We ran r2SCAN+rVV10 on Y4GeTe2Se [P2/m, monoclinic] and found that its elastic stiffness constant C46 is 22.0 GPa.
We ran r2SCAN meta-GGA on lanthanum gallium tin germanide (LaGaSnGe) [Pmmm, orthorhombic] and found that its optical dielectric constant (real part, 633 nm) is -20 and its Im(ε) at 633 nm is 22.
We ran r2SCAN meta-GGA on La2RuIr3P4 [P-4m2] and found that its DOS at EF is 0.39 per eV per atom.
When CrSbO4 [Cmmm, orthorhombic] is calculated with r2SCAN+U shifted to the HSE06 gap, the a-axis refractive index at 589 nm is 2.08, the refractive index at 589 nm for light polarized along b is 2.02 and the refractive index at 589 nm for light polarized along c is 2.16.
When Pd12Cu3In intermetallic [P4/mmm, tetragonal] is calculated with r2SCAN meta-GGA, the resistivity–mean free path product along the worst axis is 9.64 ×10⁻¹⁶ Ω m².
We ran r2SCAN meta-GGA on TiZn6 intermetallic [R-3m, rhombohedral] and found that its Ti-3d N(EF) per eV per Ti atom is 1.90 and its Zn-3d N(EF) per eV per Zn atom is 0.013.
When Ca7Si3N2 [P2/m, monoclinic] is calculated with r2SCAN meta-GGA, the average volume per atom is 22 A^3/atom.
We ran r2SCAN+rVV10 on CdInPS [R3m, rhombohedral] and found that its Cd 4d electron count per atom (filled states) is 10, its occupied Cd 4d band center relative to the valence band maximum is -8.11 eV, its In 5s electron count per atom (filled states) is 1.0, its occupied In 5s band center relative to the valence band maximum is -6.05 eV, its In 5p electron count per atom (filled states) is 1.7 and its P 3p electron count per atom (filled states) is 4.0.